Cd4 Mn1 Te5(132) slab (space group I-4, No. 82); r2SCAN; surface energy γ 0.30 J m-2
Fe1 Mn1 Si2(210) slab (space group P21, No. 4); r2SCAN; surface energy γ 1.91 J m-2
B2 Ca1 K3 O6 (space group C2/m, No. 12); r2SCAN; V/N 14.8 A^3/atom
CaPd4Ge2 (space group P42/mnm); anisotropic Eliashberg theory in r2SCAN; superconducting transition temperature from anisotropic Eliashberg theory in r2SCAN, including any correction for spin-orbit coupling 0.4 K